{"formula": "(0001)-oriented hexagonal BaGa₄Y surface", "sg": "No. 191", "xc": "PBE", "work function [eV]": 1.72}
{"formula": "stumpflite (PtSb)", "case": "(112̄0) slab", "xc": "PBE", "work function [eV]": 4.60}
{"formula": "(011̄2)-oriented rhombohedral Er₄Pt₃ surface", "sg": "No. 166", "xc": "r²SCAN", "work function [eV]": 2.96}
{"formula": "(105)-oriented tetragonal B₂BeIr₂ surface", "sg": "No. 139", "xc": "PBE", "work function [eV]": 5.20}